Simulation summary

CsP4H7 (P1)
functional: r2SCAN shifted to the HSE06 gap
refractive index at 589 nm (at 36° from a): 1.94
refractive index at 589 nm (at 39° from b): 2.05
refractive index at 589 nm (at 53° from b): 2.15

Ti2Te3Se (Pm)
functional: r2SCAN+rVV10
volume: 26.2 Å³ per atom

Cs2NbI4Cl2 (I4/mmm)
functional: r2SCAN+rVV10
energy above hull: 1 meV/atom
cohesive energy: 3.33 eV/atom
density: 4.43 g/cm³
formation energy with spin-orbit coupling: -1.453 eV/atom

SrAuZn3 (I4mm)
functional: r²SCAN
volume: 20.6 Å³ per atom